Relaxed structures from a DFT study of these cases:
- a 2-atom Zn cluster on α-cristobalite SiO2(101) with 2.4 OSiMe3 and 2.4 OH per nm²
- a single Zn adatom on α-cristobalite SiO2(101) with 2.4 OSiMe3 and 2.4 OH per nm²
- a 3-atom Zn cluster on α-cristobalite SiO2(101) with 2.4 OSiMe3 and 2.4 OH per nm²
- a 4-atom Zn cluster on α-cristobalite SiO2(101) with 2.4 OSiMe3 and 2.4 OH per nm²
- a 5-atom Zn cluster on α-cristobalite SiO2(101) with 2.4 OSiMe3 and 2.4 OH per nm²
- a 6-atom Zn cluster on α-cristobalite SiO2(101) with 2.4 OSiMe3 and 2.4 OH per nm²

They can include metastable forms and reference structures, such as a clean host or a free molecule. Learned potentials proposed many of the starting structures, and made any amorphous part.

A slab (C12H48O64Si36Zn6), relaxed in PBEsol with the first 40 atoms held:
166
Lattice="12.8567 0 0 -2.0524 12.6918 0 0 0 30.6" pbc="T T F"
H 7.08 2.814 2
H 3.353 5.987 2
H -0.375 9.16 2
H 8.755 12.333 2
H 1.73 0.184 2.474
H 10.859 3.357 2.474
H 7.132 6.53 2.474
H 3.405 9.703 2.474
O 5.86 1.102 3.332
O 2.133 4.275 3.332
O 11.262 7.448 3.332
O 7.535 10.621 3.332
Si 6.589 2.542 3.355
Si 2.862 5.715 3.355
Si -0.866 8.888 3.355
Si 8.264 12.061 3.355
Si 2.254 0.294 3.843
O 9.266 0.518 3.774
Si 11.383 3.467 3.843
O 5.539 3.691 3.774
Si 7.656 6.64 3.843
O 1.812 6.864 3.774
Si 3.929 9.813 3.843
O 10.942 10.037 3.774
O 0 2.816 3.898
O 9.129 5.989 3.898
O 5.402 9.162 3.898
O 1.675 12.335 3.898
Si 5.232 0.017 4.345
O 2.383 1.84 4.29
Si 1.505 3.19 4.345
O 11.512 5.013 4.29
Si 10.634 6.363 4.345
O 7.785 8.186 4.29
Si 6.907 9.536 4.345
O 4.058 11.358 4.29
O 7.806 2.577 4.414
O 4.078 5.75 4.414
O 0.351 8.923 4.414
O 9.48 12.096 4.414
Si 9.106 1.721 4.85
Si 1.65 8.069 4.848
O 10.417 2.671 4.883
Si 5.378 4.89 4.861
O 6.688 5.845 4.882
O 2.964 9.016 4.882
Si 10.78 11.234 4.866
O -0.768 12.191 4.881
O 10.684 6.988 5.845
O 5.295 0.629 5.85
O 1.516 3.795 5.865
O 6.95 10.146 5.857
O 8.874 1.129 6.337
O 1.405 7.492 6.338
O 5.174 4.298 6.358
O 10.584 10.645 6.366
Si 4.875 0.17 7.348
O 0.517 1.863 7.334
O 9.651 5.039 7.262
Si 10.282 6.532 7.347
O 5.928 8.197 7.28
O 2.159 11.384 7.251
Si 1.145 3.355 7.386
Si 6.548 9.692 7.363
O 3.649 6.942 7.61
O 11.105 0.581 7.66
O 7.384 3.781 7.738
Si 9.601 1.158 7.784
Si 5.863 4.326 7.829
Si 2.149 7.524 7.775
O -0.09 10.102 7.786
O 3.758 1.188 7.932
O 9.161 7.535 7.947
Si -1.606 10.667 7.851
O 5.422 10.689 7.978
O 0.04 4.347 8.053
O 6.147 0.213 8.35
Si 12.553 0.878 8.335
O 2.454 3.425 8.34
Si 8.876 4.066 8.31
O 11.576 6.594 8.319
Si 5.096 7.23 8.286
Si 1.407 10.422 8.328
O 9.678 2.659 8.403
O 2.221 9.018 8.415
O 7.818 9.751 8.364
O 5.893 5.829 8.451
O -1.551 12.171 8.464
O 8.759 0.215 8.786
O 5.032 3.363 8.83
O 1.332 6.568 8.784
O 10.392 9.721 8.846
Si 3.663 2.494 8.894
Si -0.046 5.726 8.913
Si 9.036 8.833 8.921
Si 5.348 12.029 8.9
O 12.432 1.482 9.843
O 8.888 4.668 9.821
O 4.957 7.854 9.783
O 1.436 11.057 9.827
H 12.036 2.366 9.929
H 4.612 8.761 9.856
H 1.113 11.968 9.936
H 8.499 5.547 9.965
O 3.4 1.98 10.399
O 8.772 8.327 10.421
O -0.253 5.434 10.493
H 0.152 8.579 10.486
O 5.172 11.626 10.453
H 7.758 2.087 10.915
H 11.318 8.257 10.943
H 6.042 1.659 11.123
H 2.474 6.751 11.319
C -0.497 8.197 11.29
H 9.963 0.096 11.414
H 1.019 3.702 11.52
H 4.102 4.811 11.54
C 7.041 1.577 11.579
H 6.406 9.79 11.679
Si 0.032 6.483 11.779
H 7.347 5.879 11.943
H 5.82 8.132 11.92
Si 5.484 12.495 11.862
Si 3.178 2.526 11.969
Si 8.284 8.178 12.01
H 0.767 2.03 12.073
H 5.358 3.69 12.118
H 9.117 5.799 12.135
H -0.383 8.892 12.143
C 1.382 2.932 12.218
C 4.305 3.988 12.242
C 1.848 6.553 12.203
C 6.574 8.863 12.244
C 7.304 12.449 12.27
C 8.216 6.36 12.421
H 7.032 2.129 12.533
H 7.651 11.449 12.569
H 2.211 5.638 12.695
H 9.691 10.1 12.745
H 3.076 0.207 12.866
H 2.002 7.405 12.901
H 3.419 11.562 12.882
H 9.556 0.444 13.11
H 4.699 0.908 13.11
C 3.623 1.133 13.12
H 10.866 5.793 13.101
C 9.495 9.078 13.106
H 1.226 3.294 13.249
C -0.901 5.809 13.245
H 10.462 8.558 13.183
C 4.472 11.666 13.188
H 4.187 4.384 13.268
H 6.41 9.073 13.313
H 4.855 10.654 13.392
H -0.568 4.786 13.483
H 8.081 6.242 13.509
H -0.694 6.451 14.129
H 9.079 9.156 14.124
H 4.499 12.234 14.133
H 3.345 1.407 14.151
Zn 0.708 10.257 14.224
Zn 4.184 6.673 14.938
Zn 2.662 8.74 14.941
Zn 1.811 6.111 15.8
Zn -0.07 8.335 15.778
Zn -0.551 6.035 16.844

A slab (C12H48O64Si36Zn6), relaxed in rev-vdW-DF2 with the first 40 atoms held:
166
Lattice="12.8567 0 0 -2.0524 12.6918 0 0 0 30.6" pbc="T T F"
H 7.08 2.814 2
H 3.353 5.987 2
H -0.375 9.16 2
H 8.755 12.333 2
H 1.73 0.184 2.474
H 10.859 3.357 2.474
H 7.132 6.53 2.474
H 3.405 9.703 2.474
O 5.86 1.102 3.332
O 2.133 4.275 3.332
O 11.262 7.448 3.332
O 7.535 10.621 3.332
Si 6.589 2.542 3.355
Si 2.862 5.715 3.355
Si -0.866 8.888 3.355
Si 8.264 12.061 3.355
Si 2.254 0.294 3.843
O 9.266 0.518 3.774
Si 11.383 3.467 3.843
O 5.539 3.691 3.774
Si 7.656 6.64 3.843
O 1.812 6.864 3.774
Si 3.929 9.813 3.843
O 10.942 10.037 3.774
O 0 2.816 3.898
O 9.129 5.989 3.898
O 5.402 9.162 3.898
O 1.675 12.335 3.898
Si 5.232 0.017 4.345
O 2.383 1.84 4.29
Si 1.505 3.19 4.345
O 11.512 5.013 4.29
Si 10.634 6.363 4.345
O 7.785 8.186 4.29
Si 6.907 9.536 4.345
O 4.058 11.358 4.29
O 7.806 2.577 4.414
O 4.078 5.75 4.414
O 0.351 8.923 4.414
O 9.48 12.096 4.414
Si 9.105 1.719 4.853
O 10.419 2.672 4.893
Si 5.378 4.888 4.866
O 6.689 5.846 4.893
Si 1.649 8.066 4.855
O 2.965 9.016 4.893
Si 10.779 11.23 4.875
O -0.766 12.191 4.892
O 10.678 7.01 5.838
O 5.283 0.634 5.851
O 1.52 3.805 5.864
O 6.935 10.156 5.86
O 8.87 1.109 6.334
O 1.403 7.472 6.343
O 5.17 4.279 6.358
O 10.582 10.625 6.373
O 9.596 5.068 7.232
Si 4.824 0.192 7.345
O 0.48 1.877 7.323
Si 10.233 6.563 7.334
O 5.862 8.223 7.281
O 2.106 11.401 7.265
Si 1.108 3.374 7.381
Si 6.49 9.72 7.363
O 11.096 0.532 7.683
O 3.629 6.88 7.659
Si 9.6 1.147 7.782
O 7.376 3.725 7.761
Si 5.863 4.308 7.831
Si 2.136 7.503 7.789
O -0.11 10.048 7.835
O 3.697 1.226 7.891
O 9.103 7.58 7.906
Si -1.62 10.651 7.868
O -0.018 4.377 8.003
O 5.361 10.734 7.956
Si 12.552 0.867 8.335
Si 8.879 4.057 8.293
O 11.512 6.622 8.331
Si 5.09 7.209 8.296
Si 1.397 10.403 8.346
O 6.084 0.255 8.368
O 9.72 2.667 8.363
O 2.393 3.453 8.375
O 5.936 5.827 8.424
O 2.245 9.012 8.401
O 7.743 9.781 8.392
O -1.522 12.171 8.45
O 8.716 0.247 8.79
O 4.994 3.378 8.833
O 1.276 6.585 8.802
Si 3.618 2.51 8.889
Si -0.107 5.735 8.901
Si 8.971 8.853 8.92
O 10.329 9.748 8.868
Si 5.295 12.066 8.897
O 12.44 1.473 9.848
O 8.918 4.664 9.807
O 4.978 7.811 9.81
H 4.561 8.683 9.918
O 1.445 11.024 9.857
H 12.011 2.338 9.956
H 8.472 5.512 9.97
H 1.091 11.918 10.002
O 3.38 1.973 10.397
O 8.694 8.3 10.408
H -0.018 8.546 10.439
O -0.321 5.409 10.475
O 5.132 11.681 10.46
H 7.84 2.166 10.787
H 11.152 8.202 10.88
H 6.117 1.781 10.996
H 3.936 4.973 11.197
C -0.671 8.173 11.242
H 9.987 0.146 11.285
H 2.319 6.799 11.383
C 7.109 1.699 11.464
H 0.942 3.652 11.469
H 6.317 9.807 11.48
H 5.304 3.971 11.731
H 7.018 5.926 11.675
Si -0.122 6.471 11.773
Si 5.514 12.609 11.821
Si 3.203 2.678 11.917
C 4.255 4.229 11.942
Si 8.116 8.135 11.971
H 5.65 8.296 12.123
H -0.584 8.887 12.078
H 0.843 2.021 12.167
C 1.387 2.977 12.212
H 8.714 5.678 12.179
C 6.483 9.005 12.209
C 7.354 12.532 12.168
C 7.831 6.317 12.308
C 1.681 6.609 12.258
H 7.102 2.293 12.392
H 7.694 11.534 12.473
H 2.06 5.722 12.779
H 4.223 4.711 12.933
H 10.674 5.636 12.906
H 1.795 7.476 12.933
H 9.662 9.879 12.862
H 3.453 11.785 12.93
H 9.654 0.539 12.983
H 3.349 0.472 13.054
H 4.888 1.354 13.211
C 3.798 1.467 13.205
H 1.233 3.41 13.214
C 11.733 5.748 13.175
H 10.284 8.257 13.232
C 9.37 8.859 13.157
H 6.454 9.444 13.216
C 4.51 11.879 13.218
H 7.493 6.207 13.352
H -0.74 4.755 13.451
H 4.87 10.875 13.481
H 11.785 6.393 14.068
H 4.563 12.505 14.122
H 3.489 1.818 14.203
H 8.924 8.916 14.163
Zn 0.663 10.355 14.181
Zn 4.402 6.679 15.145
Zn 2.714 8.835 15.167
Zn 1.81 6.054 15.911
Zn -0.198 8.411 15.948
Zn -0.72 5.915 17.008

A slab (C12H48O64Si36Zn6), relaxed in PBEsol with the first 40 atoms held:
166
Lattice="12.8567 0 0 -2.0524 12.6918 0 0 0 30.6" pbc="T T F"
H 7.08 2.814 2
H 3.353 5.987 2
H -0.375 9.16 2
H 8.755 12.333 2
H 1.73 0.184 2.474
H 10.859 3.357 2.474
H 7.132 6.53 2.474
H 3.405 9.703 2.474
O 5.86 1.102 3.332
O 2.133 4.275 3.332
O 11.262 7.448 3.332
O 7.535 10.621 3.332
Si 6.589 2.542 3.355
Si 2.862 5.715 3.355
Si -0.866 8.888 3.355
Si 8.264 12.061 3.355
Si 2.254 0.294 3.843
O 9.266 0.518 3.774
Si 11.383 3.467 3.843
O 5.539 3.691 3.774
Si 7.656 6.64 3.843
O 1.812 6.864 3.774
Si 3.929 9.813 3.843
O 10.942 10.037 3.774
O 0 2.816 3.898
O 9.129 5.989 3.898
O 5.402 9.162 3.898
O 1.675 12.335 3.898
Si 5.232 0.017 4.345
O 2.383 1.84 4.29
Si 1.505 3.19 4.345
O 11.512 5.013 4.29
Si 10.634 6.363 4.345
O 7.785 8.186 4.29
Si 6.907 9.536 4.345
O 4.058 11.358 4.29
O 7.806 2.577 4.414
O 4.078 5.75 4.414
O 0.351 8.923 4.414
O 9.48 12.096 4.414
Si 9.106 1.722 4.847
O 10.417 2.672 4.882
Si 5.378 4.89 4.859
O 6.686 5.847 4.883
Si 1.651 8.067 4.853
O 2.962 9.018 4.883
Si 10.78 11.235 4.865
O -0.767 12.191 4.881
O 5.291 0.632 5.848
O 10.691 6.999 5.839
O 1.535 3.801 5.858
O 6.915 10.136 5.867
O 8.874 1.128 6.331
O 1.428 7.489 6.349
O 5.173 4.288 6.35
O 10.582 10.647 6.364
O 9.591 5.076 7.224
O 0.515 1.874 7.318
Si 10.252 6.553 7.334
O 2.164 11.403 7.281
Si 4.868 0.197 7.35
Si 1.139 3.367 7.373
O 5.863 8.249 7.356
Si 6.517 9.731 7.391
O 11.109 0.578 7.647
O 7.375 3.739 7.748
O 3.629 6.924 7.717
Si 9.616 1.186 7.768
Si 5.866 4.322 7.819
Si 2.129 7.519 7.809
O -0.094 10.113 7.788
Si -1.613 10.679 7.85
O 3.742 1.217 7.914
O 9.139 7.578 7.911
O 0.022 4.37 7.993
O 5.429 10.762 8.021
Si 12.554 0.89 8.321
Si 8.871 4.075 8.284
O 11.527 6.587 8.331
Si 5.096 7.218 8.348
Si 1.4 10.428 8.331
O 6.135 0.272 8.355
O 9.727 2.699 8.351
O 2.426 3.442 8.355
O 5.941 5.835 8.408
O 2.208 9.023 8.433
O 7.807 9.788 8.368
O -1.547 12.184 8.458
O 8.759 0.291 8.798
O 5.01 3.393 8.83
O 1.271 6.593 8.813
O 10.385 9.739 8.848
Si 3.646 2.512 8.89
Si -0.09 5.713 8.905
Si 9.022 8.858 8.907
Si 5.345 12.113 8.924
O 12.425 1.5 9.825
O 8.897 4.677 9.795
O 1.417 11.055 9.843
H 12.068 2.4 9.911
O 5.031 7.737 9.888
H 8.383 5.483 9.972
H 1.114 11.973 9.964
H 4.478 8.513 10.105
O 3.397 1.98 10.393
O 8.768 8.339 10.405
O -0.308 5.32 10.456
O 5.167 11.803 10.501
H 0.07 8.38 10.615
H 7.842 2.298 10.78
H 11.183 8.158 10.903
H 6.137 1.882 11.082
H 10.062 0.375 11.226
H 3.776 4.95 11.287
C -0.677 8.031 11.349
H 6.76 6.152 11.411
H 6.515 10.012 11.365
C 7.156 1.817 11.496
H 0.875 3.513 11.539
Si 7.667 0.054 11.829
H 5.188 4.011 11.825
Si -0.285 6.279 11.84
Zn 2.656 9.652 11.841
Si 3.169 2.613 11.934
H 2.169 6.674 11.905
Si 8.109 8.158 11.927
C 4.123 4.212 12.026
C 9.511 0.001 12.104
H 0.845 1.81 12.058
H 8.358 5.635 12.061
C 7.559 6.388 12.136
H 5.698 8.634 12.131
C 6.616 9.244 12.145
C 1.339 2.781 12.219
H -0.605 8.703 12.223
H 7.824 11.682 12.335
H 7.19 2.413 12.423
H 10.35 5.461 12.611
C 1.409 6.301 12.612
H 3.466 0.379 13.004
H 9.766 0.652 12.958
H 4.049 4.677 13.023
H 1.736 5.324 12.994
C 11.37 5.489 13.02
H 9.758 9.659 13.024
H 4.947 1.368 13.149
H 7.107 6.284 13.138
H 6.669 9.749 13.123
H 3.627 12.009 13.148
C 3.849 1.401 13.168
H 11.682 4.451 13.224
H 10.255 7.961 13.213
C 9.386 8.634 13.197
H 1.143 3.096 13.258
C 4.718 12.039 13.304
H 1.374 7.005 13.467
H 5.057 11.012 13.519
H 11.345 6.028 13.981
H 3.539 1.7 14.185
Zn 3.74 8.425 14.163
H 8.923 8.615 14.198
Zn 1.604 9.915 14.208
Zn -0.697 11.172 14.236
H 4.907 12.651 14.201
Zn -0.316 9.112 15.758
Zn 0.907 11.318 16.272

A slab (C12H48O64Si36Zn6), relaxed in rev-vdW-DF2 with the first 40 atoms held:
166
Lattice="12.8567 0 0 -2.0524 12.6918 0 0 0 30.6" pbc="T T F"
H 7.08 2.814 2
H 3.353 5.987 2
H -0.375 9.16 2
H 8.755 12.333 2
H 1.73 0.184 2.474
H 10.859 3.357 2.474
H 7.132 6.53 2.474
H 3.405 9.703 2.474
O 5.86 1.102 3.332
O 2.133 4.275 3.332
O 11.262 7.448 3.332
O 7.535 10.621 3.332
Si 6.589 2.542 3.355
Si 2.862 5.715 3.355
Si -0.866 8.888 3.355
Si 8.264 12.061 3.355
Si 2.254 0.294 3.843
O 9.266 0.518 3.774
Si 11.383 3.467 3.843
O 5.539 3.691 3.774
Si 7.656 6.64 3.843
O 1.812 6.864 3.774
Si 3.929 9.813 3.843
O 10.942 10.037 3.774
O 0 2.816 3.898
O 9.129 5.989 3.898
O 5.402 9.162 3.898
O 1.675 12.335 3.898
Si 5.232 0.017 4.345
O 2.383 1.84 4.29
Si 1.505 3.19 4.345
O 11.512 5.013 4.29
Si 10.634 6.363 4.345
O 7.785 8.186 4.29
Si 6.907 9.536 4.345
O 4.058 11.358 4.29
O 7.806 2.577 4.414
O 4.078 5.75 4.414
O 0.351 8.923 4.414
O 9.48 12.096 4.414
Si 9.105 1.72 4.85
O 10.419 2.671 4.892
Si 5.377 4.887 4.864
O 6.688 5.846 4.893
Si 1.649 8.064 4.861
O 2.964 9.017 4.892
Si 10.778 11.231 4.873
O -0.765 12.189 4.893
O 5.286 0.642 5.847
O 10.696 7.01 5.839
O 1.544 3.809 5.857
O 6.909 10.152 5.867
O 8.864 1.112 6.329
O 5.17 4.266 6.351
O 1.418 7.471 6.355
O 10.561 10.628 6.369
O 9.564 5.08 7.199
Si 4.823 0.209 7.34
O 0.486 1.882 7.304
Si 10.222 6.565 7.327
O 5.816 8.252 7.312
O 2.108 11.415 7.262
Si 1.112 3.381 7.366
Si 6.47 9.74 7.382
O 11.098 0.536 7.658
Si 9.608 1.166 7.767
O 7.372 3.702 7.77
Si 5.865 4.304 7.822
O 3.606 6.883 7.752
Si 2.111 7.51 7.823
O -0.124 10.057 7.801
O 3.691 1.242 7.88
O -0.019 4.398 7.943
O 9.096 7.596 7.878
Si -1.635 10.655 7.859
O 5.37 10.769 8.007
Si 12.551 0.875 8.313
O 9.746 2.69 8.335
Si 8.878 4.064 8.273
Si 5.092 7.207 8.33
Si 1.373 10.42 8.325
O 6.077 0.284 8.367
O 2.378 3.461 8.383
O 5.963 5.832 8.383
O 11.472 6.599 8.363
O 2.216 9.029 8.418
O 7.74 9.789 8.394
O -1.528 12.175 8.443
O 8.722 0.29 8.79
O 4.981 3.399 8.835
O 1.226 6.612 8.836
Si 3.611 2.52 8.886
Si -0.129 5.713 8.902
Si 8.967 8.855 8.91
O 10.33 9.748 8.869
Si 5.296 12.121 8.919
O 12.427 1.488 9.82
O 8.934 4.688 9.782
O 1.38 11.065 9.832
H 12.03 2.37 9.921
O 5.071 7.75 9.866
H 8.416 5.492 9.956
H 1.031 11.966 9.956
H 4.472 8.484 10.11
O 3.375 1.967 10.389
O -0.334 5.262 10.442
O 8.707 8.285 10.396
O 5.134 11.832 10.505
H 7.873 2.336 10.665
H -0.054 8.305 10.703
H 11.053 8.054 10.893
H 6.168 1.954 10.991
H 10.072 0.452 11.13
H 3.478 5.029 11.069
H 6.616 6.107 11.233
H 6.386 9.918 11.21
C 7.187 1.891 11.401
C -0.834 7.932 11.389
H 0.758 3.357 11.554
H 5.001 4.259 11.568
Si 7.684 0.126 11.791
C 3.937 4.375 11.827
Zn 2.72 9.536 11.84
Si 3.135 2.686 11.896
Si -0.448 6.166 11.861
Si 7.965 8.092 11.886
C 9.544 0.069 12.016
C 7.328 6.34 12.038
H 0.896 1.674 12.106
H 8.107 5.567 12.077
C 6.542 9.278 12.087
C 1.301 2.69 12.236
H 1.987 6.595 12.154
H 7.871 11.751 12.224
H 7.235 2.521 12.304
H -0.82 8.585 12.275
H 5.607 8.731 12.268
H 10.169 5.201 12.359
H 3.881 4.895 12.796
C 1.174 6.214 12.789
H 9.822 0.71 12.87
C 11.131 5.267 12.884
H 6.761 6.273 12.982
H 6.722 9.925 12.956
H 3.692 0.574 13.086
H 11.481 4.238 13.068
H 9.615 9.485 13.112
C 3.965 1.635 13.194
H 5.058 1.717 13.165
H 1.481 5.247 13.207
C 9.2 8.472 13.235
H 3.675 12.113 13.164
H 1.098 3.004 13.272
H 10.037 7.766 13.285
C 4.761 12.179 13.319
H 1.054 6.92 13.629
H 5.123 11.181 13.605
Zn -0.902 11.451 13.717
H 10.969 5.743 13.862
Zn 1.427 10.117 14.139
H 6.985 0.164 14.171
H 3.629 1.955 14.194
H 8.676 8.447 14.205
Zn 3.597 8.468 14.618
Zn -0.732 9.466 15.583
Zn 0.528 11.817 16.015
